| Crystal | Case | Theory | Remark | Result |
|---|---|---|---|---|
| reaction Rh(cyclo[CH2CHCHCHCHCH])(MeCp)* → Rh(MeCp)* + cyclo[CH2CHCHCHCHCH]* on Rh(211) | - | rev-vdW-DF2 | this method missed its lab check; a bond is so stretched that an adsorbate may be little more than its pieces | activation barrier from the adsorbed reactant 0.38 eV |
| BH* → B* + H* on B-precovered Mo(110) (23.2 B atoms/nm²) | in-plane cell area 1.12 nm² | r2SCAN+rVV10//rev-vdW-DF2 | the same calculation in rev-vdW-DF2 missed its lab check on clean surfaces' barriers | activation barrier from the adsorbed reactant 0.15 eV; reverse activation barrier from the separately adsorbed products 0.71 eV; energy of the transition state less that on the clean surface, both relative to the gas -0.61 eV |
| decomposition of surface-bound WOBr to surface-bound WBr and oxygen adatom on W(110) | - | RPBE//rev-vdW-DF2 | further bonds break past the saddle | activation barrier from the adsorbed reactant 1.29 eV |
| dissociation of adsorbed BH into adsorbed B and H on Cu(111) | - | optB88-vdW//rev-vdW-DF2 | the same calculation in rev-vdW-DF2 missed its lab check | activation barrier from the adsorbed reactant 1.44 eV |